1. diamond cubic Si, (Se_Si + Ge_Si) complex, charge +1, spin 1/2, about C3v symmetry, nucleus: Se with 3 Si at 2.49 to 2.51 Å and 1 Ge at 2.66 Å, part of the defect, 2.66 Å from the atom with the most spin: r2SCAN on HSE06 geometries (remark: probably depends on the cell's size; the isotropic part lacks core polarization; in a test radical the isotropic part was over 25% off the all-electron value) isotropic ⁷⁷Se hyperfine coupling constant 1623 MHz, axial part b of the ⁷⁷Se hyperfine interaction (A∥ = a_iso + 2b) -1.73 MHz
2. beta-Si₃N₄, Se_N, charge +2, spin 1/2, on the N site with 3 Si at a mean 1.73 Å, about C3h symmetry, nucleus: Se with 3 Si at 2.25 Å, part of the defect and with the most spin: DD-PBE0 on HSE06 geometries (remark: the isotropic part lacks core polarization) isotropic ⁷⁷Se hyperfine coupling constant 130 MHz, axial part b of the ⁷⁷Se hyperfine interaction (A∥ = a_iso + 2b) 333 MHz